Formula, Symmetry, Theory, Calculated density [g/cm³], Formation energy with respect to competing phases [meV/atom], E_coh per atom [eV atom⁻¹]
AgCr₂Se₃Br, Ima2, DFT-r2SCAN, 5.55, 15, 3.41